Computed values

## CF₄ on Ir(111)
rev-vdW-DF2 results
longest F-C bond length within the adsorbate: 1.34 Å